Calculated properties

DFT (PBE) gives Ga2AlSbAs2 (space group Imm2) an E_f of -0.3 eV per atom. WC predicts that BiAl3O6 (space group R3) (remark: doubtful: it includes the strain energy of another functional's geometry) has an E_f of -2.5 eV per atom. PBE+D3(BJ) gives ordered HfS0.5Se0.5Te (space group P3m1, No. 156) (P3m1 atomic arrangement with 10% mixed pairs) an E_f of -1.2 eV per atom. PET-OMat-S (machine-learned potential) predicts that Hf3N8Si3 (space group R3, No. 146) has an E_f of -1.2 eV per atom. PW91 gives CaCl2-type O2V (space group Pnnm, No. 58) (remark: doubtful: it includes the strain energy of another functional's geometry) an E_f of -2.3 eV per atom. Experiment gives V2O4 (P21/c) a formation enthalpy of -344 kcal/mol (298 K). DFT (r2SCAN) gives Cd2Pb2SnTe5 (space group R3m, No. 160) an E_f of -0.4 eV per atom. DFT (PBEsol) predicts that BiGa (space group Pm-3m, No. 221) has an E_f of 0.1 eV per atom. PET-OMat-S (machine-learned potential) predicts that CoPdGeSi (space group Pm) has an E_f of -0.4 eV per atom. SevenNet-l3i5 (machine-learned potential) gives Hf2NTe (space group Pmm2, No. 25) (remark: doubtful: it relaxed to a cell whose proportions differ from the given one's by over 8%) an E_f of -0.8 eV per atom. RPBE gives GeSi3O8 (space group P3) (remark: doubtful: it includes the strain energy of another functional's geometry) an E_f of -2.1 eV per atom. MS2 predicts that Cu6S5Se (space group P3m1, No. 156) (remark: doubtful: it includes the strain energy of another functional's geometry) has an E_f of -0.1 eV per atom. DFT (PBEsol) predicts that ordered Zr0.5Hf0.5O2 (space group R-3m, No. 166) has an E_f of -3.5 eV per atom. RPBE gives LiO4Re (space group Fd-3m, No. 227) (remark: doubtful: it includes the strain energy of another functional's geometry) an E_f of -1.7 eV per atom. In the lab, LiO4Re (phase not stated) shows a formation enthalpy of -253.4 kcal/mol (298 K). PW91 predicts that LuAuGe (space group P63mc) has an E_f of -0.7 eV per atom. SCAN gives AlBi2FeO6 (space group C2/m, No. 12) (remark: doubtful: it includes the strain energy of another functional's geometry) an E_f of -1.7 eV per atom. DFT (PBEsol) predicts that TaS (space group P63/mmc) has an E_f of -0.9 eV per atom.